DFT results

Q: What does DFT (PBEsol) give for Na6MnCl8 (Fm-3m) (remark: doubtful)?
A: The mean electron effective mass is 6.79 m_e.

Task: estimate the PET-OMat-S (machine-learned potential) result for a two-dimensional crystal of iron monoselenide (FeSe) (biaxially strained in plane by -0.8%).
Answer: lowest optical phonon at the zone centre (negative if imaginary) 135.3 cm⁻¹

Q: What does PBE+D3(BJ) give for B4NPAs2 (Pmm2)?
A: The lowest optical phonon at the zone centre (negative if imaginary) is -104.3 cm⁻¹.

Task: estimate the HSE06@PBE result for LiInO2 (I41/amd) (+3.6% biaxial strain in the (100) plane).
Answer: calculated smallest direct gap 3.826 eV